DFT results

According to PBE, a 2D slab of ordered Sb2Se1.5S1.5 (remark: doubtful) has an electron affinity of 3.81 eV.

According to LDA, a 2D slab of MgBr2 (magnesium dibromide) has an electron affinity of 3.14 eV.

According to LDA, a 2D slab of Sb2Te3 (antimony tritelluride) (-1.6% uniaxial strain along the shortest lattice vector) has an electron affinity of 4.28 eV.

At the HSE06@PBE level, a 2D slab of AlBAs2 shows an electron affinity of 3.23 eV.

At the PBE+D3 level, a 2D slab of BN (boron nitride) shows an electron affinity of 1.16 eV.

At the HSE06@PBE level, a 2D slab of BiSbS3 shows an electron affinity of 5.10 eV.

At the PW91 level, a 2D slab of TaReS2Se2 shows an electron affinity of 4.21 eV.

At the HSE06@PBE level, a 2D slab of ordered Sn0.5Ge0.5Se1.25S0.75 (isotropic in-plane strain of +1.2%) (remark: doubtful) shows an electron affinity of 5.49 eV.

At the LDA level, a 2D slab of CdI2 (cadmium(II) iodide) (isotropic in-plane strain of +1%) shows an electron affinity of 4.04 eV.

At the HSE06@PBE level, a 2D slab of Si3C5 (isotropic in-plane strain of +1.6%) (remark: doubtful) shows an electron affinity of 3.70 eV.

At the AM05 level, a 2D slab of HfSnS4 (fixed TiSnS4 cell) shows an electron affinity of 6.13 eV.

According to r2SCAN+D4, a 2D slab of Bi2AsSb3Se4Te5 (+2.4% uniaxial strain along the shortest lattice vector) (remark: doubtful) has an electron affinity of 4.49 eV.

According to revPBE+D3(BJ), a 2D slab of GaS (gallium monosulfide) (uniaxially strained in-plane by +1.6%, normal to a shortest lattice vector, remaining dimensions unchanged) has an electron affinity of 3.70 eV.

According to PBE, a 2D slab of SnSSe (remark: doubtful) has an electron affinity of 5.81 eV.

At the PBE level, a sheet of Bi2Te3 shows an electron affinity of 4.51 eV.

At the revTPSS level, a sheet of LiBr shows an electron affinity of 1.64 eV.

At the r²SCAN level, a 2D slab of MoSeTe (remark: doubtful) shows an electron affinity of 4.21 eV.

At the r²SCAN level, a 2D slab of HfS3 (hafnium trisulphide) shows an electron affinity of 4.75 eV.

At the PBE level, a 2D slab of ordered AlTe0.25Se0.25S0.5 (remark: doubtful) shows an electron affinity of 3.86 eV.

According to PW91, a 2D slab of ordered In0.5Ga0.5S (isotropic in-plane strain of +3%) (remark: doubtful) has an electron affinity of 4.73 eV.

At the HSE06 level, a 2D slab of Hf2TiS3Se3 (isotropic in-plane strain of +2%) (remark: doubtful) shows an electron affinity of 4.95 eV.

At the HSE06 level, a sheet of CdZnCl4 (+0.5% biaxial strain in its plane) shows an electron affinity of 3.39 eV.

According to LDA, a sheet of CrSnTe3 has an electron affinity of 4.90 eV.

At the r²SCAN level, a 2D slab of ordered W0.5Mo0.5S2 shows an electron affinity of 4.24 eV.